Simulation summary

The (010) surface of Au2O3 (Fdd2) (12.8 Å film) was studied in MACE-MPA-0+D3(BJ) (machine-learned potential), where its surface energy equals 1.3 J/m2.
Within PBEsol, Ti4NbRu5 (P4/m) is found to have a density of states within about 0.4 eV of the Fermi level of 0.434 states/eV per atom.
The (111) surface of Au (Fm-3m) (7.1 Å film) was studied in PBEsol, where its mean distance to the nearest neighbour equals 2.902 Å, its distance between the film's outermost nuclei equals 4.773 Å and its shortest distance between two atoms equals 2.902 Å.
Within LDA, the (10-10) surface of Pd6Ge2Si (P-62m) (11.6 Å thick layer) (remark: doubtful: it includes the strain energy of another functional's geometry) is found to have a surface energy of 1.6 J/m2.
The (11-20) surface of Sn3Si (P3m1) (4.4 Å film, hydrogen-capped) was studied in PBEsol, where its electron affinity equals 3.1 eV.
A 2D form of alpha-MoO3 (1-layer) was studied in vdW-DF-cx, where its hole mass (harmonic mean over directions) equals 1.192 m_e.
A neutral O vacancy (5-fold site) in CaIrO3 (Cmcm) (30-atom cell) was studied in PBEsol, where its density of states within about 0.4 eV of the Fermi level equals 0.503 states/eV per atom.
A Hf_Nb center in rhombohedral perovskite KNbO3 (1 out of 7) was studied in PBE, where its net spin moment of the cell equals 0.990 μB and its largest spin moment on one atom equals 0.081 μB.
Within HSE06@PBE, the (110) surface of thortveitite-type Y2Si2O7 (10.7 Å thick layer) is found to have an ionization energy of 7.6 eV.
Se substituting for Te in rock-salt PbTe (Fm-3m) (1 in 16) was studied in PBE, where its substitution energy equals -0.2 eV.
Within LDA, the (11-20) surface of Al5P4As (R3m) (5.8 Å film) is found to have a calculated band gap of 0.3 eV.
HfGe2Si3N8 (Cm) was studied in PET-OMat-S (machine-learned potential), where its volume equals 10 Å³/atom.